DFT results

MACE-MPA-0 (machine-learned potential) predicts that an Ag-on-Pt substitution (Ag$_\text{Pt}$) in LaPtPdGa$_{2}$ (Cmme) (1 in 6) (remark: doubtful) has a substitution energy of 1.77 eV. PET-MAD-S 1.6 (machine-learned potential) gives Bi substituting for Zr (next to 3 C and 3 N) in Hf5Zr2C3N4 (Cm) (1 in 6) a substitution energy of 6.87 eV. DFT (PBEsol) predicts that Al substituting for Si in Ba2Ga3Si (Fmmm) (1 in 4) has a substitution energy of 0.59 eV. hybrid DFT (HSE06) gives a Ga-on-In substitution (Ga$_\text{In}$) (site 1 of 3) in ScInN$_{2}$ (Pm) (1 in 6) (remark: doubtful: it includes the strain energy of another functional's geometry) a substitution energy of -0.39 eV. TM predicts that a Ga-on-Al substitution (Ga$_\text{Al}$) in ZrIn$_{2}$Al (I4/mmm) (1 in 9) (remark: doubtful: it includes the strain energy of another functional's geometry) has a substitution energy of -0.30 eV. DFT (PBEsol) gives a Cu-on-Mn substitution (Cu$_\text{Mn}$) in TiMnAl$_{2}$ (P4/mmm) (1 in 8) a substitution energy of 0.06 eV. SevenNet-0 (machine-learned potential) gives Be substituting for Mg in MgCd3S4 (P3m1) (1 in 4) a substitution energy of 1.56 eV. DFT (r2SCAN) predicts that Pd substituting for Co in VIrCoGa (F-43m) (1 in 8) has a substitution energy of 0.33 eV. rev-vdW-DF2 predicts that a Hf-on-Zr substitution (Hf$_\text{Zr}$) in Zr$_{2}$ZnN (R-3m) (1 in 14) (remark: doubtful: it includes the strain energy of another functional's geometry) has a substitution energy of -0.13 eV. DFT (PBEsol) predicts that V substituting for Al (11-fold site) in Cu2Al3 (P-3m1) (1 in 18) (remark: doubtful) has a substitution energy of 0.79 eV. DFT (r2SCAN) gives a Te-on-Sb substitution (Te$_\text{Sb}$) (site 1 of 3) in Ga$_{4}$AlSb$_{5}$ (I-4m2) (1 in 15) a substitution energy of 0.57 eV. r²SCAN-L gives a Br-on-S substitution (Br$_\text{S}$) (site 3 of 5) in MgZn$_{7}$S$_{5}$Se$_{3}$ (Cm) (1 in 10) (remark: doubtful: it includes the strain energy of another functional's geometry) a substitution energy of 2.00 eV. r²SCAN+D3(BJ) predicts that a Cu-on-Zn substitution (Cu$_\text{Zn}$) in Sc$_{2}$ZnAl$_{3}$ (P6$_{3}$/mmc) (1 in 6) has a substitution energy of -0.08 eV. DFT (r2SCAN) predicts that a Pb-on-Ge substitution (Pb$_\text{Ge}$) in α-PbO2-type germania (1 in 8) has a substitution energy of 3.57 eV. DFT (LDA) predicts that Na replacing Sc in AlB2-type scandium diboride (1 in 8) (remark: doubtful: it includes the strain energy of another functional's geometry) has a substitution energy of 4.32 eV. WC gives a Rh-on-Co substitution (Rh$_\text{Co}$) (12-fold site) in CrCo$_{5}$As (P4/mmm) (1 in 20) (remark: doubtful: it includes the strain energy of another functional's geometry) a substitution energy of 0.12 eV. PET-OMat-S (machine-learned potential) gives a Ga-on-Mn substitution (Ga$_\text{Mn}$) in Ca$_{2}$MnSe$_{3}$ (Cmcm) (1 in 6) a substitution energy of 0.29 eV. MACE-MPA-0 (machine-learned potential) gives Fe substituting for Si in HfPtSi (Pnma) (1 in 8) a substitution energy of 1.87 eV. DFT (r2SCAN) gives C substituting for N (site 2 of 3) in Ga6Al2N3As5 (P1) (1 in 6) a substitution energy of 1.86 eV. PBEsol+D3 predicts that C substituting for N (site 2 of 5) in In3Ga3N5As (P3m1) (1 in 20) (remark: doubtful: it includes the strain energy of another functional's geometry) has a substitution energy of 2.67 eV. r²SCAN+rVV10 predicts that a Pb-on-Sb substitution (Pb$_\text{Sb}$) (site 2 of 2) in a sheet of InSbSe (1 in 12) (remark: doubtful: it includes the strain energy of another functional's geometry) has a substitution energy of 0.98 eV. DFT (LDA) predicts that an Ag-on-Sb substitution (Ag$_\text{Sb}$) in SnSb$_{2}$Te$_{4}$ (R-3m) (1 in 8) (remark: doubtful: it includes the strain energy of another functional's geometry) has a substitution energy of 0.53 eV. SCAN+rVV10 gives a Cs-on-Ba substitution (Cs$_\text{Ba}$) in BaCu$_{2}$O$_{2}$ (I4$_{1}$/amd) (1 in 6) (remark: doubtful: it includes the strain energy of another functional's geometry) a substitution energy of 2.99 eV. DFT (r2SCAN) predicts that a Mg-on-Sc substitution (Mg$_\text{Sc}$) in Y$_{2}$ScRh$_{3}$ (P4/mmm) (1 in 4) has a substitution energy of 0.92 eV.